* R-Nb2O5 (C2/m), (100) surface, 6.4 Å film: PBEsol mean nearest-neighbour (NN) spacing 1.851 Å, slab thickness d between the centres of the outermost atoms 4.568 Å, minimum nearest-neighbour distance 1.791 Å
* HgZnTe2 (R3m), (11-20) surface, 8.9 Å film: PBEsol mean nearest-neighbour (NN) spacing 2.645 Å, slab thickness d between the centres of the outermost atoms 7.497 Å, minimum nearest-neighbour distance 2.589 Å
* orthorhombic CN$_{2}$NbTi$_{2}$ (Immm), (001) slab, thickness t = 4.6 Å: PBEsol mean nearest-neighbour (NN) spacing 2.087 Å, slab thickness d between the centres of the outermost atoms 3.009 Å, minimum nearest-neighbour distance 2.039 Å
* Pb3SSeTe (P3m1), (11-20) surface, 4.4 Å film: PBE mean nearest-neighbour (NN) spacing 2.826 Å, slab thickness d between the centres of the outermost atoms 2.469 Å, minimum nearest-neighbour distance 2.726 Å